[r2SCAN meta-GGA] lithiated spinel VLiO2: V/N = 8.7 Å3/atom
[r²SCAN+rVV10] tetragonal SnBeP2 [I-42d, tetragonal]: V/N = 19.7 Å3/atom
[r2SCAN meta-GGA] orthorhombic Al2ZnCuLiSe2S3 [C222_1, orthorhombic]: V/N = 20.4 Å3/atom
[r²SCAN+rVV10] cubic ordered CaTe0.5Se0.5 [Fd-3m, cubic]: V/N = 28.8 Å3/atom
[r2SCAN meta-GGA] orthorhombic MgKB3O6 [C222_1, orthorhombic]: V/N = 13.5 Å3/atom
[r²SCAN+rVV10] orthorhombic Zn2BiLi3O6 [Fddd, orthorhombic]: V/N = 9.9 Å3/atom
[r2SCAN meta-GGA] Y3IrTe2 [C2/m]: V/N = 28.0 Å3/atom
[r²SCAN+D4] monoclinic CdN2H6F2 [C2/m, monoclinic]: V/N = 8.7 Å3/atom
[r2SCAN meta-GGA] triclinic WTa4Sc7NaC9F6 [P1, triclinic]: V/N = 12.7 Å3/atom
[r2SCAN meta-GGA] orthorhombic GaRa3N3 [Pnma, orthorhombic]: V/N = 25.1 Å3/atom
[r2SCAN meta-GGA] orthorhombic Na3O2H [Pnma, orthorhombic]: V/N = 12.7 Å3/atom
[HSE06 hybrid DFT] tetragonal Cu2LiAsS4 [I-4, tetragonal]: V/N = 18.9 Å3/atom